{"formula": "tungsten ruthenium cobalt silicide WRu₃CoSi₅", "sg": "P4mm, #99", "case": "biaxially strained by +1.2% in the (001) plane", "xc": "r2SCAN", "lattice parameter along the a axis [angstrom]": 2.946, "c lattice constant [angstrom]": 14.38, "crystal density [g/cm3]": 9.130, "mean NN distance [angstrom]": 2.514, "shortest Ru–neighbor distance in the first coordination shell [angstrom]": 2.525, "maximum first-shell Ru–neighbour separation r_max [angstrom]": 3.032}
{"formula": "strontium bismuth oxide SrBi₂O₆", "sg": "P3̄1m, #162", "case": "+3% uniaxial strain parallel to [112̄0]", "xc": "evGW0@PBEsol", "calculated lowest direct band-gap energy E_dir [eV]": 2.844, "median optical transition energy [eV]": 8.701}
{"formula": "Cr5Mn", "sg": "Cmmm", "xc": "PET-OMat-S (machine-learned potential)", "V/N [Å³/atom]": 11}
{"formula": "Nb2W2CN2", "sg": "Imm2", "xc": "r²SCAN+rVV10", "D(E) averaged from about 0.2 eV below to about 0.2 eV above EF [states/eV per atom]": 0.329}
{"formula": "O₆RuSrTe", "sg": "P312, #149", "xc": "SevenNet-l3i5 (machine-learned potential)", "incompressibility [GPa]": 87}
{"formula": "cobalt zirconium silicide Co₂ZrSi₂", "sg": "I4/mmm, #139", "case": "-3% uniaxial strain parallel to [100]", "xc": "r2SCAN", "V/N [Å³/atom]": 13}
{"formula": "intermetallic Cu₆InSn", "sg": "P6̄m2, #187", "case": "biaxially strained by +0.75% in the (0001) plane", "xc": "optPBE-vdW", "V/N [Å³/atom]": 15}
{"formula": "La12AlSn3", "sg": "P4/mmm", "xc": "HSE06", "calculated Eg [eV]": 0.0}